Computed values

Q: What does binary-encounter-Bethe (BEB) theory on Hartree-Fock orbitals with an ωB97M-V threshold give for gaseous Ta(NtBu)(NEt2)3 (name: (tert-butylimido)tris(diethylamido)tantalum (TBTDET)) (remark: not checked against measurements; Hartree-Fock's electronic state may differ from DFT's)?
A: The electron-impact ionization rate constant (Maxwellian EEDF, T_e = 2 eV) is 1.5e-15 m³/s, the electron-impact ionization rate constant (Maxwellian EEDF, T_e = 3 eV) is 1.1e-14 m³/s, the electron-impact ionization rate constant (Maxwellian EEDF, T_e = 5 eV) is 6.8e-14 m³/s and the electron-impact ionization rate constant (Maxwellian EEDF, T_e = 10 eV) is 3.6e-13 m³/s.

Task: estimate the binary-encounter-Bethe (BEB) theory on Hartree-Fock orbitals with an ωB97M-V threshold result for gaseous MnOCl (name: chlorooxomanganese) (remark: not checked against measurements; its ionization threshold is unsure; Hartree-Fock's electronic state may differ from DFT's; spin-contaminated).
Answer: electron-impact ionization rate constant (Maxwellian EEDF, T_e = 2 eV) 1.2e-16 m³/s, electron-impact ionization rate constant (Maxwellian EEDF, T_e = 3 eV) 1.2e-15 m³/s, electron-impact ionization rate constant (Maxwellian EEDF, T_e = 5 eV) 8.6e-15 m³/s and electron-impact ionization rate constant (Maxwellian EEDF, T_e = 10 eV) 4.8e-14 m³/s

Task: estimate the binary-encounter-Bethe (BEB) theory on Hartree-Fock orbitals with an ωB97M-V threshold result for gaseous Mo(CF3)F5 (name: pentafluoro(trifluoromethyl)molybdenum) (remark: not checked against measurements; Hartree-Fock's electronic state may differ from DFT's).
Answer: electron-impact ionization rate constant (Maxwellian EEDF, T_e = 2 eV) 2.2e-17 m³/s, electron-impact ionization rate constant (Maxwellian EEDF, T_e = 3 eV) 3.1e-16 m³/s, electron-impact ionization rate constant (Maxwellian EEDF, T_e = 5 eV) 3.8e-15 m³/s and electron-impact ionization rate constant (Maxwellian EEDF, T_e = 10 eV) 3.7e-14 m³/s

Q: What does binary-encounter-Bethe (BEB) theory on Hartree-Fock orbitals with an ωB97M-V threshold give for gaseous RuHCl3 (name: trichlorohydridoruthenium) (remark: not checked against measurements; Hartree-Fock's electronic state may differ from DFT's; a ground state's spin is unsure)?
A: The electron-impact ionization rate constant (Maxwellian EEDF, T_e = 2 eV) is 3.1e-16 m³/s, the electron-impact ionization rate constant (Maxwellian EEDF, T_e = 3 eV) is 2.6e-15 m³/s, the electron-impact ionization rate constant (Maxwellian EEDF, T_e = 5 eV) is 1.8e-14 m³/s and the electron-impact ionization rate constant (Maxwellian EEDF, T_e = 10 eV) is 9.6e-14 m³/s.

Task: estimate the binary-encounter-Bethe (BEB) theory on Hartree-Fock orbitals with an ωB97M-V threshold result for gaseous GaCl(OH)2 (name: chlorodihydroxogallium) (remark: not checked against measurements).
Answer: electron-impact ionization rate constant (Maxwellian EEDF, T_e = 2 eV) 8.2e-17 m³/s, electron-impact ionization rate constant (Maxwellian EEDF, T_e = 3 eV) 9.6e-16 m³/s, electron-impact ionization rate constant (Maxwellian EEDF, T_e = 5 eV) 8.1e-15 m³/s and electron-impact ionization rate constant (Maxwellian EEDF, T_e = 10 eV) 5e-14 m³/s

Task: estimate the binary-encounter-Bethe (BEB) theory on Hartree-Fock orbitals with an ωB97M-V threshold result for gaseous GeCl3(OiPr) (name: trichloro(isopropoxy)germane) (remark: not checked against measurements).
Answer: electron-impact ionization rate constant (Maxwellian EEDF, T_e = 2 eV) 2.1e-16 m³/s, electron-impact ionization rate constant (Maxwellian EEDF, T_e = 3 eV) 2.4e-15 m³/s, electron-impact ionization rate constant (Maxwellian EEDF, T_e = 5 eV) 2e-14 m³/s and electron-impact ionization rate constant (Maxwellian EEDF, T_e = 10 eV) 1.2e-13 m³/s

Task: estimate the binary-encounter-Bethe (BEB) theory on Hartree-Fock orbitals with an ωB97M-V threshold result for gaseous SnCl3(SMe) (name: trichloro(methanethiolato)tin) (remark: not checked against measurements).
Answer: electron-impact ionization rate constant (Maxwellian EEDF, T_e = 2 eV) 3.4e-16 m³/s, electron-impact ionization rate constant (Maxwellian EEDF, T_e = 3 eV) 3.2e-15 m³/s, electron-impact ionization rate constant (Maxwellian EEDF, T_e = 5 eV) 2.3e-14 m³/s and electron-impact ionization rate constant (Maxwellian EEDF, T_e = 10 eV) 1.3e-13 m³/s

Q: What does binary-encounter-Bethe (BEB) theory on Hartree-Fock orbitals with an ωB97M-V threshold give for gaseous CH3Cl (name: chloromethane) (remark: not checked against measurements)?
A: The electron-impact ionization rate constant (Maxwellian EEDF, T_e = 2 eV) is 1.2e-16 m³/s, the electron-impact ionization rate constant (Maxwellian EEDF, T_e = 3 eV) is 1.1e-15 m³/s, the electron-impact ionization rate constant (Maxwellian EEDF, T_e = 5 eV) is 8e-15 m³/s and the electron-impact ionization rate constant (Maxwellian EEDF, T_e = 10 eV) is 4.3e-14 m³/s.

Q: What does binary-encounter-Bethe (BEB) theory on Hartree-Fock orbitals with an ωB97M-V threshold give for gaseous ZnPh (name: phenylzinc) (remark: not checked against measurements)?
A: The electron-impact ionization rate constant (Maxwellian EEDF, T_e = 2 eV) is 9.9e-16 m³/s, the electron-impact ionization rate constant (Maxwellian EEDF, T_e = 3 eV) is 5.6e-15 m³/s, the electron-impact ionization rate constant (Maxwellian EEDF, T_e = 5 eV) is 2.8e-14 m³/s and the electron-impact ionization rate constant (Maxwellian EEDF, T_e = 10 eV) is 1.2e-13 m³/s.

Task: estimate the binary-encounter-Bethe (BEB) theory on Hartree-Fock orbitals with an ωB97M-V threshold result for gaseous OsO4 (name: osmium tetroxide) (remark: not checked against measurements; its ionization threshold is unsure; Hartree-Fock's electronic state may differ from DFT's).
Answer: electron-impact ionization rate constant (Maxwellian EEDF, T_e = 2 eV) 4.8e-17 m³/s, electron-impact ionization rate constant (Maxwellian EEDF, T_e = 3 eV) 6.1e-16 m³/s, electron-impact ionization rate constant (Maxwellian EEDF, T_e = 5 eV) 5.7e-15 m³/s and electron-impact ionization rate constant (Maxwellian EEDF, T_e = 10 eV) 4e-14 m³/s

Q: What does binary-encounter-Bethe (BEB) theory on Hartree-Fock orbitals with an ωB97M-V threshold give for gaseous NbF2Cl2 (name: dichlorodifluoroniobium) (remark: not checked against measurements; Hartree-Fock's electronic state may differ from DFT's)?
A: The electron-impact ionization rate constant (Maxwellian EEDF, T_e = 2 eV) is 1.8e-16 m³/s, the electron-impact ionization rate constant (Maxwellian EEDF, T_e = 3 eV) is 1.5e-15 m³/s, the electron-impact ionization rate constant (Maxwellian EEDF, T_e = 5 eV) is 1.1e-14 m³/s and the electron-impact ionization rate constant (Maxwellian EEDF, T_e = 10 eV) is 6.6e-14 m³/s.

Task: estimate the binary-encounter-Bethe (BEB) theory on Hartree-Fock orbitals with an ωB97M-V threshold result for gaseous HfCp2Br (name: bromobis(cyclopentadienyl)hafnium) (remark: not checked against measurements; Hartree-Fock's electronic state may differ from DFT's).
Answer: electron-impact ionization rate constant (Maxwellian EEDF, T_e = 2 eV) 2.1e-15 m³/s, electron-impact ionization rate constant (Maxwellian EEDF, T_e = 3 eV) 1.1e-14 m³/s, electron-impact ionization rate constant (Maxwellian EEDF, T_e = 5 eV) 5.5e-14 m³/s and electron-impact ionization rate constant (Maxwellian EEDF, T_e = 10 eV) 2.4e-13 m³/s

Q: What does binary-encounter-Bethe (BEB) theory on Hartree-Fock orbitals with an ωB97M-V threshold give for gaseous Ta(tBu)F4 (name: (tert-butyl)tetrafluorotantalum) (remark: not checked against measurements; Hartree-Fock's electronic state may differ from DFT's)?
A: The electron-impact ionization rate constant (Maxwellian EEDF, T_e = 2 eV) is 1.4e-16 m³/s, the electron-impact ionization rate constant (Maxwellian EEDF, T_e = 3 eV) is 1.4e-15 m³/s, the electron-impact ionization rate constant (Maxwellian EEDF, T_e = 5 eV) is 1.2e-14 m³/s and the electron-impact ionization rate constant (Maxwellian EEDF, T_e = 10 eV) is 8.2e-14 m³/s.

Task: estimate the binary-encounter-Bethe (BEB) theory on Hartree-Fock orbitals with an ωB97M-V threshold result for gaseous GeF4(OMe2) (name: (dimethyl ether)tetrafluorogermanium) (remark: not checked against measurements).
Answer: electron-impact ionization rate constant (Maxwellian EEDF, T_e = 2 eV) 4.5e-17 m³/s, electron-impact ionization rate constant (Maxwellian EEDF, T_e = 3 eV) 6.2e-16 m³/s, electron-impact ionization rate constant (Maxwellian EEDF, T_e = 5 eV) 6.6e-15 m³/s and electron-impact ionization rate constant (Maxwellian EEDF, T_e = 10 eV) 5.3e-14 m³/s

Q: What does binary-encounter-Bethe (BEB) theory on Hartree-Fock orbitals with an ωB97M-V threshold give for gaseous PbO2 (name: lead dioxide) (remark: not checked against measurements; too low, as an outer core shell is left out)?
A: The electron-impact ionization rate constant (Maxwellian EEDF, T_e = 2 eV) is 1.1e-16 m³/s, the electron-impact ionization rate constant (Maxwellian EEDF, T_e = 3 eV) is 1e-15 m³/s, the electron-impact ionization rate constant (Maxwellian EEDF, T_e = 5 eV) is 7.5e-15 m³/s and the electron-impact ionization rate constant (Maxwellian EEDF, T_e = 10 eV) is 4.1e-14 m³/s.

Task: estimate the binary-encounter-Bethe (BEB) theory on Hartree-Fock orbitals with an ωB97M-V threshold result for gaseous Ni(dmamp) (name: (1-dimethylamino-2-methyl-2-propoxo)nickel) (remark: not checked against measurements; Hartree-Fock's electronic state may differ from DFT's).
Answer: electron-impact ionization rate constant (Maxwellian EEDF, T_e = 2 eV) 1.1e-15 m³/s, electron-impact ionization rate constant (Maxwellian EEDF, T_e = 3 eV) 5.4e-15 m³/s, electron-impact ionization rate constant (Maxwellian EEDF, T_e = 5 eV) 2.8e-14 m³/s and electron-impact ionization rate constant (Maxwellian EEDF, T_e = 10 eV) 1.4e-13 m³/s

Task: estimate the binary-encounter-Bethe (BEB) theory on Hartree-Fock orbitals with an ωB97M-V threshold result for gaseous HfCl3(O2CH) (name: trichloro(formato)hafnium) (remark: not checked against measurements; Hartree-Fock's electronic state may differ from DFT's).
Answer: electron-impact ionization rate constant (Maxwellian EEDF, T_e = 2 eV) 1.7e-16 m³/s, electron-impact ionization rate constant (Maxwellian EEDF, T_e = 3 eV) 2e-15 m³/s, electron-impact ionization rate constant (Maxwellian EEDF, T_e = 5 eV) 1.6e-14 m³/s and electron-impact ionization rate constant (Maxwellian EEDF, T_e = 10 eV) 9.8e-14 m³/s

Q: What does binary-encounter-Bethe (BEB) theory on Hartree-Fock orbitals with an ωB97M-V threshold give for gaseous NSi2H6 (name: disilylaminyl radical) (remark: not checked against measurements)?
A: The electron-impact ionization rate constant (Maxwellian EEDF, T_e = 2 eV) is 1.6e-16 m³/s, the electron-impact ionization rate constant (Maxwellian EEDF, T_e = 3 eV) is 1.6e-15 m³/s, the electron-impact ionization rate constant (Maxwellian EEDF, T_e = 5 eV) is 1.2e-14 m³/s and the electron-impact ionization rate constant (Maxwellian EEDF, T_e = 10 eV) is 6.7e-14 m³/s.

Task: estimate the binary-encounter-Bethe (BEB) theory on Hartree-Fock orbitals with an ωB97M-V threshold result for gaseous Ru(CO)4(CNMe) (name: tetracarbonyl(methyl isocyanide)ruthenium) (remark: not checked against measurements; Hartree-Fock's electronic state may differ from DFT's).
Answer: electron-impact ionization rate constant (Maxwellian EEDF, T_e = 2 eV) 9.3e-16 m³/s, electron-impact ionization rate constant (Maxwellian EEDF, T_e = 3 eV) 5.1e-15 m³/s, electron-impact ionization rate constant (Maxwellian EEDF, T_e = 5 eV) 2.7e-14 m³/s and electron-impact ionization rate constant (Maxwellian EEDF, T_e = 10 eV) 1.3e-13 m³/s

Q: What does binary-encounter-Bethe (BEB) theory on Hartree-Fock orbitals with an ωB97M-V threshold give for gaseous Ir(NMe2)3 (name: tris(dimethylamido)iridium) (remark: not checked against measurements; Hartree-Fock's electronic state may differ from DFT's)?
A: The electron-impact ionization rate constant (Maxwellian EEDF, T_e = 2 eV) is 1.5e-15 m³/s, the electron-impact ionization rate constant (Maxwellian EEDF, T_e = 3 eV) is 8.6e-15 m³/s, the electron-impact ionization rate constant (Maxwellian EEDF, T_e = 5 eV) is 4.5e-14 m³/s and the electron-impact ionization rate constant (Maxwellian EEDF, T_e = 10 eV) is 2.1e-13 m³/s.

Task: estimate the binary-encounter-Bethe (BEB) theory on Hartree-Fock orbitals with an ωB97M-V threshold result for gaseous WOS (name: oxosulfidotungsten) (remark: not checked against measurements; Hartree-Fock's electronic state may differ from DFT's; a ground state's spin is unsure; spin-contaminated).
Answer: electron-impact ionization rate constant (Maxwellian EEDF, T_e = 2 eV) 5.4e-16 m³/s, electron-impact ionization rate constant (Maxwellian EEDF, T_e = 3 eV) 3.5e-15 m³/s, electron-impact ionization rate constant (Maxwellian EEDF, T_e = 5 eV) 1.9e-14 m³/s and electron-impact ionization rate constant (Maxwellian EEDF, T_e = 10 eV) 8.3e-14 m³/s

Task: estimate the binary-encounter-Bethe (BEB) theory on Hartree-Fock orbitals with an ωB97M-V threshold result for gaseous GaHEt2 (name: diethylhydridogallium) (remark: not checked against measurements).
Answer: electron-impact ionization rate constant (Maxwellian EEDF, T_e = 2 eV) 3.6e-16 m³/s, electron-impact ionization rate constant (Maxwellian EEDF, T_e = 3 eV) 2.9e-15 m³/s, electron-impact ionization rate constant (Maxwellian EEDF, T_e = 5 eV) 1.9e-14 m³/s and electron-impact ionization rate constant (Maxwellian EEDF, T_e = 10 eV) 1e-13 m³/s

Task: estimate the binary-encounter-Bethe (BEB) theory on Hartree-Fock orbitals with an ωB97M-V threshold result for gaseous Ni(iPr-amd) (name: (N,N'-diisopropylacetamidinato)nickel) (remark: not checked against measurements; Hartree-Fock's electronic state may differ from DFT's).
Answer: electron-impact ionization rate constant (Maxwellian EEDF, T_e = 2 eV) 9.3e-16 m³/s, electron-impact ionization rate constant (Maxwellian EEDF, T_e = 3 eV) 5.7e-15 m³/s, electron-impact ionization rate constant (Maxwellian EEDF, T_e = 5 eV) 3.4e-14 m³/s and electron-impact ionization rate constant (Maxwellian EEDF, T_e = 10 eV) 1.8e-13 m³/s

Q: What does binary-encounter-Bethe (BEB) theory on Hartree-Fock orbitals with an ωB97M-V threshold give for gaseous CuCl(NH3) (name: amminechlorocopper) (remark: not checked against measurements; its ionization threshold is unsure; Hartree-Fock's electronic state may differ from DFT's)?
A: The electron-impact ionization rate constant (Maxwellian EEDF, T_e = 2 eV) is 4.7e-16 m³/s, the electron-impact ionization rate constant (Maxwellian EEDF, T_e = 3 eV) is 3e-15 m³/s, the electron-impact ionization rate constant (Maxwellian EEDF, T_e = 5 eV) is 1.6e-14 m³/s and the electron-impact ionization rate constant (Maxwellian EEDF, T_e = 10 eV) is 7e-14 m³/s.

Q: What does binary-encounter-Bethe (BEB) theory on Hartree-Fock orbitals with an ωB97M-V threshold give for gaseous AlCl2(hfac) (name: dichloro(hexafluoroacetylacetonato)aluminium) (remark: not checked against measurements)?
A: The electron-impact ionization rate constant (Maxwellian EEDF, T_e = 2 eV) is 1.8e-16 m³/s, the electron-impact ionization rate constant (Maxwellian EEDF, T_e = 3 eV) is 2e-15 m³/s, the electron-impact ionization rate constant (Maxwellian EEDF, T_e = 5 eV) is 1.7e-14 m³/s and the electron-impact ionization rate constant (Maxwellian EEDF, T_e = 10 eV) is 1.1e-13 m³/s.

Task: estimate the binary-encounter-Bethe (BEB) theory on Hartree-Fock orbitals with an ωB97M-V threshold result for gaseous Si(OH)3(OMe) (name: trihydroxy(methoxy)silane) (remark: not checked against measurements).
Answer: electron-impact ionization rate constant (Maxwellian EEDF, T_e = 2 eV) 8.8e-17 m³/s, electron-impact ionization rate constant (Maxwellian EEDF, T_e = 3 eV) 1e-15 m³/s, electron-impact ionization rate constant (Maxwellian EEDF, T_e = 5 eV) 8.8e-15 m³/s and electron-impact ionization rate constant (Maxwellian EEDF, T_e = 10 eV) 5.9e-14 m³/s

Task: estimate the binary-encounter-Bethe (BEB) theory on Hartree-Fock orbitals with an ωB97M-V threshold result for gaseous CH2ClCH2Cl (name: 1,2-dichloroethane) (remark: not checked against measurements).
Answer: electron-impact ionization rate constant (Maxwellian EEDF, T_e = 2 eV) 1.6e-16 m³/s, electron-impact ionization rate constant (Maxwellian EEDF, T_e = 3 eV) 1.6e-15 m³/s, electron-impact ionization rate constant (Maxwellian EEDF, T_e = 5 eV) 1.3e-14 m³/s and electron-impact ionization rate constant (Maxwellian EEDF, T_e = 10 eV) 7.2e-14 m³/s

Q: What does binary-encounter-Bethe (BEB) theory on Hartree-Fock orbitals with an ωB97M-V threshold give for gaseous MoH4 (name: molybdenum tetrahydride) (remark: not checked against measurements; Hartree-Fock's electronic state may differ from DFT's)?
A: The electron-impact ionization rate constant (Maxwellian EEDF, T_e = 2 eV) is 2.2e-16 m³/s, the electron-impact ionization rate constant (Maxwellian EEDF, T_e = 3 eV) is 1.8e-15 m³/s, the electron-impact ionization rate constant (Maxwellian EEDF, T_e = 5 eV) is 1.2e-14 m³/s and the electron-impact ionization rate constant (Maxwellian EEDF, T_e = 10 eV) is 5.7e-14 m³/s.

Q: What does binary-encounter-Bethe (BEB) theory on Hartree-Fock orbitals with an ωB97M-V threshold give for gaseous SnMe(OH)2 (name: dihydroxo(methyl)tin) (remark: not checked against measurements)?
A: The electron-impact ionization rate constant (Maxwellian EEDF, T_e = 2 eV) is 3e-16 m³/s, the electron-impact ionization rate constant (Maxwellian EEDF, T_e = 3 eV) is 2.1e-15 m³/s, the electron-impact ionization rate constant (Maxwellian EEDF, T_e = 5 eV) is 1.3e-14 m³/s and the electron-impact ionization rate constant (Maxwellian EEDF, T_e = 10 eV) is 6.6e-14 m³/s.

Task: estimate the binary-encounter-Bethe (BEB) theory on Hartree-Fock orbitals with an ωB97M-V threshold result for gaseous GaF2(OH) (name: difluoro(hydroxo)gallium) (remark: not checked against measurements).
Answer: electron-impact ionization rate constant (Maxwellian EEDF, T_e = 2 eV) 2e-17 m³/s, electron-impact ionization rate constant (Maxwellian EEDF, T_e = 3 eV) 2.9e-16 m³/s, electron-impact ionization rate constant (Maxwellian EEDF, T_e = 5 eV) 3.2e-15 m³/s and electron-impact ionization rate constant (Maxwellian EEDF, T_e = 10 eV) 2.5e-14 m³/s

Task: estimate the binary-encounter-Bethe (BEB) theory on Hartree-Fock orbitals with an ωB97M-V threshold result for gaseous WOCl4(NCMe) (name: (acetonitrile)tetrachlorooxotungsten) (remark: not checked against measurements; Hartree-Fock's electronic state may differ from DFT's).
Answer: electron-impact ionization rate constant (Maxwellian EEDF, T_e = 2 eV) 3.1e-16 m³/s, electron-impact ionization rate constant (Maxwellian EEDF, T_e = 3 eV) 3.2e-15 m³/s, electron-impact ionization rate constant (Maxwellian EEDF, T_e = 5 eV) 2.5e-14 m³/s and electron-impact ionization rate constant (Maxwellian EEDF, T_e = 10 eV) 1.4e-13 m³/s

Q: What does binary-encounter-Bethe (BEB) theory on Hartree-Fock orbitals with an ωB97M-V threshold give for gaseous Ta(NtBu)Cl (name: (tert-butylimido)chlorotantalum) (remark: not checked against measurements; Hartree-Fock's electronic state may differ from DFT's; spin-contaminated)?
A: The electron-impact ionization rate constant (Maxwellian EEDF, T_e = 2 eV) is 1.2e-15 m³/s, the electron-impact ionization rate constant (Maxwellian EEDF, T_e = 3 eV) is 6.6e-15 m³/s, the electron-impact ionization rate constant (Maxwellian EEDF, T_e = 5 eV) is 3.4e-14 m³/s and the electron-impact ionization rate constant (Maxwellian EEDF, T_e = 10 eV) is 1.6e-13 m³/s.